Computed values

1. Si(001)-(2×1):H with one As atom in the nearest like top-layer position not directly bonded to the reaction site, which is itself not part of the H coverage, reaction SiHCl3(g) → SiHCl2* + Cl* (dissociative adsorption) at the two atoms of one dimer (bare Si and bare Si), no H on As, 2.36 nm² surface cell: rev-vdW-DF2//r2SCAN+rVV10 (remark: r2SCAN+rVV10 missed its lab check on barriers) ΔE‡ (from the adsorbed state) 0.20 eV, apparent activation energy (TS relative to the separated reactants) -0.19 eV, E_a,rev 2.10 eV, ΔE‡_overall, largest rise from any state to a subsequent one 0.20 eV
2. a-Al₂O₃ slab with 7.2 surface OH per nm², reaction [C2H5O]* + Mo(PhEt)2 → [C2H5O]Mo(PhEt)* + PhEt (Mo(PhEt)2 = bis(ethylbenzene)molybdenum) at a full inhibitor layer of ethanol (bound by EtOH + OH* → C2H5O* + H2O; 5.4 per nm²), less one molecule per cell,, cell footprint 1.11 nm²: optB88-vdW//r2SCAN+rVV10 (remark: not checked against measurements; crowded by its periodic images; from a constrained structure, not a true saddle; one patch of a glass that a learned potential made; the slab has a lower form; the top may be a constrained point on the way into the layer) barrier height measured from the adsorbed state 3.10 eV
3. Si(111), with one H on each top Si atom, etch step (*Si)3SiH + H2O(g) + NH3(g) → (*Si)3Si(OH) + H2(g) + NH3(g) (H2O replacing H, with NH3 as the proton's relay), 1.15 nm² cell: ωB97M-V//r2SCAN+rVV10 (remark: r2SCAN+rVV10 missed its lab check on barriers; a higher saddle may lie on the way; the saddle covers only part of the step) barrier height measured from the adsorbed state 1.02 eV, energy of the transition state relative to the isolated reactants 0.48 eV, E_TS − E_products(ads) 1.26 eV
4. β-Si₃N₄ (0001) surface with NH₂ and NH densities of 6.0 and 6.0 nm⁻², respectively, reaction N-SiH(NMe2)2* + H → N-Si(NMe2)2* + H2 (hydrogen abstraction by a radical; following N-H* + SiH(NMe2)3 → N-SiH(NMe2)2* + HNMe2; the grafted Si is bonded to one NH of the surface), cell cross-section 1.50 nm² parallel to the surface: r2SCAN+rVV10 (remark: not checked against measurements; no saddle was found) E_act, measured from the start of the reaction coordinate 0.00 eV, overall energy barrier including desorption (largest rise from any state to a later one) 0.05 eV
5. α-cristobalite SiO2(101) with 4.9 single silanols per nm², reaction O-TaCl4* + SiH4 → O-TaHCl3* + SiH3Cl (ligand swap with a co-reactant; following O-H* + TaCl5 → O-TaCl4* + HCl; the grafted Ta is bonded to one O and one OH of the surface), 1.63 nm² cell: ωB97M-V//r2SCAN+rVV10 (remark: not checked against measurements) ΔE‡ (from the adsorbed state) 1.11 eV, apparent activation energy (TS relative to the separated reactants) 0.80 eV, barrier for the back reaction of the adsorbed products 0.64 eV, overall energy barrier including desorption (largest rise from any state to a later one) 1.11 eV
6. bare amorphous HfO2, etch step (*Br)2(*O)2HfBr2 → the surface without it + HfBr4(g) (HfBr4 leaving; once the site has reacted with 4 HBr), 1.19 nm² cell: r2SCAN+rVV10 (remark: not checked against measurements; a lower path may exist; it's only for a move to another site; one patch of a glass that a learned potential made; the saddle may be that of another motion) E_TS − E_intermediate 0.64 eV, reverse barrier from an intermediate 0.89 eV
7. bare surface of noncrystalline InGaZnO₄, etch step CF3I(g) → CF3 (on 1 O) + I (on 2 Zn) (CF3I breaking its C-I bond), computational cell spanning 1.16 nm² in the surface plane: rev-vdW-DF2//r2SCAN+rVV10 (remark: not checked against measurements; one patch of a glass that a learned potential made) barrier height ΔE‡ above the adsorbed pre-reaction complex 1.56 eV, E(TS) − E(separated reactants) 0.64 eV, E_a,rev 3.24 eV
8. a-TiO₂ slab with 4.1 surface OH per nm², reaction C3H9OSi* + H2 → C3H10OSi + H* at a full inhibitor layer of (dimethylamino)trimethylsilane (bound by SiMe3(NMe2) + H* → SiC3H9* + C2H7N; 3.4 per nm²), cell footprint 1.46 nm²: HSE06-D3(BJ)//r2SCAN+rVV10 (remark: r2SCAN+rVV10 missed its lab check on layers' densities and losses; one patch of a glass that a learned potential made) barrier height measured from the adsorbed state 1.74 eV, apparent barrier (transition state vs. separated reactants) 1.63 eV, ΔE_rxn (separated reactants → adsorbed products) 1.54 eV, ΔE, separated reactants → separated products 2.15 eV, desorption energy of the gaseous by-product 0.61 eV
9. unrelaxed (coherent) Si₀.₅Ge₀.₅(001)-(2×1) layer with the in-plane lattice of Si, −2.0% strain, H-terminated surface, reaction H* + H* → H2(g) (recombinative desorption) at the two atoms of one dimer (Ge-H and Ge-H), cell cross-section 2.36 nm² parallel to the surface: r2SCAN+rVV10 (remark: this method missed its lab check on barriers; a higher saddle may lie on the way; one random arrangement of the alloy; other bonds change too; the surface rearranged as it relaxed) activation energy 2.24 eV, barrier for the back reaction of the adsorbed products 0.86 eV
10. clean iridium (111) surface, reaction SiMe3(NMe2) → SiMe3* + NMe2* (SiMe3(NMe2) = (dimethylamino)trimethylsilane), cell footprint 1.02 nm²: optB88-vdW//r2SCAN+rVV10 (remark: r2SCAN+rVV10 missed its lab check on barriers; a structure isn't fully relaxed) barrier height measured from the adsorbed state 1.12 eV, apparent barrier (transition state vs. separated reactants) -0.04 eV
11. a-Si:H with 10 at.% H (H₁₂Si₁₀₈ model), reaction Si-H + HF → Si-F + H2 of one molecule with one Si-H bond, at one 1.5 Å bond picked for a low product, with the attacked Si bonded to 1 H and 3 Si, and the leaving H to 1 Si: r2SCAN+rVV10 (remark: barely checked against measurements; a learned potential made the glass; probably about 0.2 eV too low, to judge by coupled cluster on molecules) activation energy relative to the molecule's lowest-energy state next to the bond 1.44 eV
12. otherwise clean Si(001)-2×1, with one C atom in the nearest like top site that isn't bonded to the site, reaction BH2* → BH* + H* (decomposition of an adsorbed fragment; the group's H moves to a surface Si atom that is three or more bonds from its site, and its B atom bonds to a surface Si atom that is bonded to its site) at the two atoms of one dimer (Si-BH2 and Si-H), 2.36 nm² cell: RPBE//r2SCAN+rVV10 (remark: r2SCAN+rVV10 missed its lab check on barriers; the reference surface relaxed to a lower form; the surface rearranged as it relaxed) activation energy 1.21 eV, E_a,rev 0.71 eV
13. TiN(111) terminated by a full O overlayer where the next N plane would sit, with one H per three O, reaction H2 → H* + H*, cell footprint 0.93 nm²: rev-vdW-DF2//r2SCAN+rVV10 (remark: r2SCAN+rVV10 missed its lab check on barriers) barrier height measured from the adsorbed state 2.73 eV, apparent barrier (transition state vs. separated reactants) 2.64 eV
14. Cu2O(100) with 5.6 bridging OH per nm² (a model of copper's native oxide), reaction Ru(C6H6)(chd) → Ru(C6H6)* + chd (Ru(C6H6)(chd) = (benzene)(1,3-cyclohexadiene)ruthenium), 1.43 nm² cell: HSE06-D3(BJ)//r2SCAN+rVV10 (remark: r2SCAN+rVV10 missed its lab check on barriers; a lower path may exist; from a constrained structure, not a true saddle) barrier height measured from the adsorbed state 2.79 eV, apparent barrier (transition state vs. separated reactants) 1.72 eV
15. pristine Pt(111) surface, reaction Cl* + SiMe3* → SiMe3Cl (ligand's removal by a reducing agent's fragment; following SiMe3Cl → SiMe3* + Cl*; the grafted Si is bonded to one Pt of the surface), cell cross-section 1.07 nm² parallel to the surface: r2SCAN+rVV10 (remark: not checked against measurements; its electronic state is in doubt) activation energy 1.50 eV, barrier for the back reaction of the adsorbed products 0.81 eV
16. clean molybdenum (110) surface, reaction Hf(OiPr)4 → C12H27HfO4* + H* (by C-H scission; Hf(OiPr)4 = tetraisopropoxohafnium), cell footprint 1.54 nm²: rev-vdW-DF2//r2SCAN+rVV10 (remark: r2SCAN+rVV10 missed its lab check on barriers) barrier height measured from the adsorbed state 0.60 eV, apparent barrier (transition state vs. separated reactants) -2.56 eV
17. AlN(0001), with NH2 on three in four of the top Al atoms and NH3 on the rest, reaction N-H* + Ru(tmm)(CO)3 → N-Ru(CO)3(tmm·H)* (with one of the surface's NH2 pulled off it and onto the Ru in the product's settled form, so that the unit has no bond to the surface; Ru(tmm)(CO)3 = tricarbonyl(trimethylenemethane)ruthenium), 1.00 nm² cell: ωB97M-V//r2SCAN+rVV10 (remark: r2SCAN+rVV10 missed its lab check on barriers; a lower path may exist; other bonds change too; the polar slab has an unscreened field) barrier height measured from the adsorbed state 2.79 eV, apparent barrier (transition state vs. separated reactants) 2.24 eV
18. Ge(001)-(2×1)-H surface, reaction SiH2Cl2(g) + H* → SiH2Cl* + HCl(g) (exchange with a surface group; the two bonds swap partners) at a surface Ge atom, cell cross-section 2.56 nm² parallel to the surface: HSE06-D3(BJ)//r2SCAN+rVV10 (remark: not checked against measurements) ΔE‡ (from the adsorbed state) 1.69 eV, apparent activation energy (TS relative to the separated reactants) 1.25 eV, barrier for the back reaction of the adsorbed products 1.19 eV, overall energy barrier including desorption (largest rise from any state to a later one) 1.69 eV
19. clean copper (111) surface, reaction HfCp2Cl2 → C10H9Cl2Hf* + H* (by C-H scission; HfCp2Cl2 = dichlorobis(cyclopentadienyl)hafnium), cell footprint 0.88 nm²: rev-vdW-DF2//r2SCAN+rVV10 (remark: r2SCAN+rVV10 missed its lab check on barriers) barrier height measured from the adsorbed state 1.40 eV, apparent barrier (transition state vs. separated reactants) 0.65 eV
20. clean tungsten (110) surface, reaction Ru(EtCp)2 → C14H17Ru* + H* (by C-H scission; Ru(EtCp)2 = bis(ethylcyclopentadienyl)ruthenium), cell footprint 1.13 nm²: optB88-vdW//r2SCAN+rVV10 (remark: r2SCAN+rVV10 missed its lab check on barriers; crowded by its periodic images; the adsorbed molecule has a nearly broken bond) barrier height measured from the adsorbed state 0.42 eV
21. ZnF₂(110) surface, ligand transfer F* + SiHCl(CH3)2 → Cl* + SiHF(CH3)2, which hands Cl to a top Zn atom (originally bonded to 5 F), simulation cell with a 1.65 nm² cross-section parallel to the surface: r2SCAN+rVV10 (remark: this method missed its lab check on barriers) barrier height measured from the adsorbed state 0.90 eV, energy of the transition state relative to the isolated reactants -0.26 eV, E_TS − E_products(ads) 0.89 eV
22. Si₄O₅N₂ (amorphous), reaction Si-N + H2O → Si-OH + H-N of one molecule with one Si-N bond, average of 3 typical bonds: PBE0-D3(BJ) on r2SCAN+rVV10 geometries (remark: barely checked against measurements; a learned potential made the glass; probably about 0.2 eV too low, to judge by coupled cluster on molecules; at some sites the attacked bond doesn't fully break; at some sites a higher saddle may lie on the way; at some sites it includes the molecule's move from another atom, where it may react more easily) activation energy relative to the molecule's lowest-energy state next to the bond 1.91 eV
23. LaF₃(0001) surface, ligand transfer F* + Sn(acac)2 → acac* + SnF(acac), which hands acac to a top La atom (originally bonded to 9 F), simulation cell with a 1.33 nm² cross-section parallel to the surface: rev-vdW-DF2//r2SCAN+rVV10 (remark: r2SCAN+rVV10 missed its lab check on barriers; a higher saddle may lie on the way; a lower path may exist; the saddle covers only a later part of the step) barrier height measured from the adsorbed state 0.58 eV, energy of the transition state relative to the isolated reactants -0.63 eV